DFT results

Compound; Case; Functional; Remark; Result
pristine Ru(0001); Cl atom (bonded to 3 Ru of the surface) of reacted SiMe2Cl2 (split into C2H6ClSi (on Ru) and Cl (on Ru)), 0.99 nm⁻² coverage; RPBE ΔSCF on r2SCAN+rVV10 geometries; "its lab check passed, but had no case like this; other products may be lower"; Cl 2p3/2 XPS peak position on a Fermi-referenced binding-energy scale calibrated with one measured line 198.96 eV
unpassivated silicon (100) in the p(2×2) tilted-dimer structure; Cl atom (bonded to Si, and to Si of the surface) of intact adsorbed SiMe2Cl2, 0.85 nm⁻² coverage; HSE06 ΔSCF on r2SCAN+rVV10 geometries; "its lab check passed, but had no case like this; at best metastable, as a reacted form is lower"; Cl 2p3/2 XPS peak position on a binding-energy scale zeroed at the adsorbate-free surface's vacuum level and calibrated with one measured line 205.50 eV
pristine Ir(111); Cl atom (bonded to Ta) of intact adsorbed TaCl5, 0.98 nm⁻² coverage; r2SCAN ΔSCF on r2SCAN+rVV10 geometries; "its lab check passed, but had no case like this; a charge-transfer final state, so the main line may lie higher"; Cl 2p3/2 XPS peak position on a Fermi-referenced binding-energy scale calibrated with one measured line 197.89 eV
clean m-HfO₂(-111); "Cl atom (bonded to Hf, and to Hf of the surface; one of 2 alike) of intact adsorbed HfCl4, 0.76 nm⁻² coverage"; PBEsol ΔSCF on r2SCAN+rVV10 geometries; "its lab check passed, but had no case like this; partly dissociated, with a bond stretched by over 18%"; Cl 2p3/2 XPS peak position on a binding-energy scale zeroed at the adsorbate-free surface's vacuum level and calibrated with one measured line 203.80 eV
clean (0001)-oriented α-Al₂O₃ surface; Cl atom (bonded to Ti) of intact adsorbed TiCl4, 0.73 nm⁻² coverage; HSE06 ΔSCF on r2SCAN+rVV10 geometries; "its lab check passed, but had no case like this; partly dissociated, with a bond stretched by over 18%"; Cl 2p3/2 XPS peak position on a binding-energy scale zeroed at the adsorbate-free surface's vacuum level and calibrated with one measured line 203.42 eV
clean m-ZrO₂(-111); Cl atom (bonded to Hf, and to 2 Zr of the surface) of intact adsorbed HfCl4, 0.75 nm⁻² coverage; HSE06 ΔSCF on r2SCAN+rVV10 geometries; "its lab check passed, but had no case like this; partly dissociated, with a bond stretched by over 18%"; Cl 2p3/2 XPS peak position on a binding-energy scale zeroed at the adsorbate-free surface's vacuum level and calibrated with one measured line 203.66 eV
AlN(0001) with 3/4 ML of F (1 ML = one per top-layer Al atom); Cl atom (bonded to Al of the surface) of reacted AlMe2Cl (split into C2H6Al (on Al and F) and Cl (on Al)), 1.00 nm⁻² coverage; PBEsol ΔSCF on r2SCAN+rVV10 geometries; "its lab check passed, but had no case like this; the slab has an unscreened polarization field; the slab's own field lowers the top's lines by roughly 0.55 eV against the substrate's; other products may be lower"; Cl 2p3/2 XPS peak position on a binding-energy scale zeroed at the adsorbate-free surface's vacuum level and calibrated with one measured line 204.66 eV
hydroxylated α-cristobalite SiO₂(101) (single silanols, 4.9 OH/nm²); "Cl atom (in Cl3HOTa; bonded to Ta; Cl-Ta 2.38 Å; one of 2 alike) of the adsorbed product of the step O-TaCl4* + H2O → O-TaCl3(OH)* + HCl (earlier: TaCl5 binds at O-H and loses Cl as HCl), 0.61 nm⁻² coverage"; HSE06 ΔSCF on r2SCAN+rVV10 geometries; "its lab check passed, but had no case like this; the product may have lower forms"; Cl 2p3/2 XPS peak position on a binding-energy scale zeroed at the adsorbate-free surface's vacuum level and calibrated with one measured line 204.81 eV
Mo(110)-(2×1) with 0.5 ML of O in threefold hollow sites; Cl atom (bonded to 3 Mo of the surface) of reacted MoCl5 (split into Cl4Mo (on Mo and O) and Cl (on Mo)), 0.89 nm⁻² coverage; PBEsol ΔSCF on r2SCAN+rVV10 geometries; "its lab check passed, but had no case like this; other products may be lower"; Cl 2p3/2 XPS peak position on a Fermi-referenced binding-energy scale calibrated with one measured line 198.99 eV
pristine Cu(111); Cl atom (bonded to Ta) of intact adsorbed TaCl5, 1.14 nm⁻² coverage; RPBE ΔSCF on r2SCAN+rVV10 geometries; "its lab check passed, but had no case like this; a charge-transfer final state, so the main line may lie higher"; Cl 2p3/2 XPS peak position on a Fermi-referenced binding-energy scale calibrated with one measured line 198.06 eV
β-Si3N4(0001) with 6.0 NH2 and 6.0 NH per nm²; "Cl atom (in ClHSi; bonded to Si; accepting 2 H bonds from N) of the adsorbed product of the step N-H* + N-SiHCl2* → (N)2SiHCl* + HCl (earlier: SiHCl3 binds at N-H and loses Cl as HCl), coverage 0.67 per nm²"; r2SCAN ΔSCF on r2SCAN+rVV10 geometries; "its lab check passed, but had no case like this; the product may have lower forms"; Cl 2p3/2 XPS peak position on a binding-energy scale zeroed at the adsorbate-free surface's vacuum level and calibrated with one measured line 203.47 eV
clean (010) face of orthorhombic NiSi (Pnma, shortest axis b); Cl atom (bonded to Si of the surface) of reacted GaCl3 (split into Cl2Ga (on Ni and Si) and Cl (on Si)), 0.89 nm⁻² coverage; RPBE ΔSCF on r2SCAN+rVV10 geometries; "its lab check passed, but had no case like this; the thin slab distorts; the surface is metastable, as it has a lower form; other products may be lower"; Cl 2p3/2 XPS peak position on a Fermi-referenced binding-energy scale calibrated with one measured line 198.48 eV
InGaZnO₄ (amorphous, bare surface); "Cl atom (in Cl2HSi; bonded to Si, and to Zn of the surface) of reacted SiHCl3 (split into Cl2HSi (on O and Zn) and Cl (on Ga)), 0.86 nm⁻² coverage"; HSE06 ΔSCF on r2SCAN+rVV10 geometries; "its lab check passed, but had no case like this; one small patch, and a learned potential made the glass; other products may be lower"; Cl 2p3/2 XPS peak position on a binding-energy scale zeroed at the adsorbate-free surface's vacuum level and calibrated with one measured line 206.37 eV
clean (110) surface of NiAl; Cl atom (bonded to Mo) of intact adsorbed MoCl5, 1.08 nm⁻² coverage; PBEsol ΔSCF on r2SCAN+rVV10 geometries; "its lab check passed, but had no case like this; may be in another magnetic state; a charge-transfer final state, so the main line may lie higher"; Cl 2p3/2 XPS peak position on a Fermi-referenced binding-energy scale calibrated with one measured line 196.80 eV
CoSi₂(111) without adsorbates, its outer trilayer consisting of one Co plane between two Si planes; Cl atom (bonded to Si of the surface) of reacted ClF3 (split into Cl (on Si) and 3 × F (on Si)), 0.91 nm⁻² coverage; RPBE ΔSCF on r2SCAN+rVV10 geometries; "its lab check passed, but had no case like this; other products may be lower"; Cl 2p3/2 XPS peak position on a Fermi-referenced binding-energy scale calibrated with one measured line 198.64 eV
clean (100) surface of TiN; "Cl atom (bonded to Si, and to Ti of the surface; one of 2 alike) of intact adsorbed SiH2Cl2, 0.86 nm⁻² coverage"; RPBE ΔSCF on r2SCAN+rVV10 geometries; "its lab check passed, but had no case like this; at best metastable, as a reacted form is lower"; Cl 2p3/2 XPS peak position on a Fermi-referenced binding-energy scale calibrated with one measured line 199.83 eV
bare Al(111); Cl atom (bonded to B) of intact adsorbed BCl3, coverage 0.91 per nm²; r2SCAN ΔSCF on r2SCAN+rVV10 geometries; its lab check passed, but had no case like this; Cl 2p3/2 XPS peak position on a Fermi-referenced binding-energy scale calibrated with one measured line 199.20 eV
clean (110) surface of RuAl; "Cl atom (bonded to Si, and to Ru of the surface; one of 2 alike) of intact adsorbed SiH2Cl2, 1.00 nm⁻² coverage"; r2SCAN ΔSCF on r2SCAN+rVV10 geometries; "its lab check passed, but had no case like this; at best metastable, as a reacted form is lower"; Cl 2p3/2 XPS peak position on a Fermi-referenced binding-energy scale calibrated with one measured line 200.63 eV